Computed values

| Crystal | Space group | Theory | Remark | Energy of formation [eV/atom] |
|---|---|---|---|---|
| GaAlS$_{3}$ | C2/m | PBE | - | -0.82 |
| RuCo$_{2}$Si$_{6}$ | P$\bar{3}$m1 | PBE | - | -0.40 |
| CuAu-ordered AlGaAs2 | P-4m2 | PET-OMAD-S (machine-learned potential) | - | -0.37 |
| LuScSi$_{2}$O$_{7}$ | C2 | PBEsol | - | -3.26 |
| PbZrO$_{3}$ | P4mm | PW91 | doubtful: it includes the strain energy of another functional's geometry | -2.49 |
| LiCuSi2 | Cmcm | PBEsol | doubtful: it includes the strain energy of another functional's geometry | -0.11 |
| TaWCo$_{6}$ | P$\bar{6}$m2 | PET-OMat-S (machine-learned potential) | - | -0.18 |
| B2Al2Sb3As | R3m | PBEsol | doubtful: it includes the strain energy of another functional's geometry | 0.33 |